HSE06 run on InPt₂Cd (space group #25) finished: calculated band gap = 0.0 eV
HSE06 run on Zr₂N₂O (space group #139) finished: calculated band gap = 2.7 eV